Calculated properties

GeBiSbSe4 (I-4m2)
functional: r²SCAN
mean atomic volume: 27.0 A^3/atom